Simulation summary

Within optB88-vdW//r2SCAN+rVV10, HfCl4 adsorbed on O-precovered Mo(110) (θ = 0.5 ML, threefold hollows, 2×1 structure) (1.12 nm² surface unit cell) (remark: not checked against measurements) is found to have a molecular ΔE_ads (negative for binding) of -2.20 eV.

FC6H4NH2 adsorbed on clean Ru(0001) surface (1.01 nm² surface unit cell) was studied in RPBE//r2SCAN+rVV10 (remark: not checked against measurements), where its molecular ΔE_ads (negative for binding) equals -0.71 eV.

Within HSE06-D3(BJ)//r2SCAN+rVV10, trimethylaluminium adsorbed on amorphous Si3N4 with surface densities of 4.3 NH2 and 4.3 NH per nm² (1.16 nm² surface unit cell) (remark: not checked against measurements; one patch of a glass that a learned potential made; the slab has a lower form) is found to have a molecular ΔE_ads (negative for binding) of -1.79 eV.

Aniline adsorbed on α-cristobalite SiO2(101) with 4.9 Cl per nm² (1.63 nm² cell) was studied in r2SCAN+rVV10 (remark: not checked against measurements), where its molecular ΔE_ads (negative for binding) equals -0.42 eV.